DFT results

compound; symmetry; method; result
As1 Cr1 Ni1; No. 62; DFT-r2SCAN; "number of 4p electrons per arsenic atom in filled states 3.9; occupied As 4p band center relative to the Fermi level -4.96 eV"
Lu(OH)Se; P21/m; r2SCAN shifted to the HSE06 gap; "refractive index at 589 nm normal to the ab plane 2.24; RI at 589 nm (along b) 2.29; refractive index n along [100] at λ = 589 nm 2.54"